Compound, System, Functional, Average vanadium–carbon bond length [Å], Shortest intermolecular C···H distance [Å], Shortest intermolecular H···H distance [Å], Shortest intermolecular Si···H distance [Å]
solid V(C16H22Si2) (C16H22Si2 has SMILES C[Si](C)(c1ccccc1)[Si](C)(C)c1ccccc1), "molecular crystal, space group Pnma, 4 formula units per primitive cell", rev-vdW-DF2, 2.195, 2.67, 2.24, 3.38